Simulation summary

- Mg2Ti3Pd19Au4 [#12]: r²SCAN shear modulus 61 GPa, Young's modulus 164 GPa